Task: estimate the PET-MAD-S 1.6 (machine-learned potential) result for orthorhombic ScNaKCsF6 [Pmmm] (remark: doubtful: the cell and its end members may not have kept one structure).
Answer: enthalpy of mixing ΔH_mix from the P4/mmm end members K2NaScF6 and Cs2NaScF6 2.584 meV/atom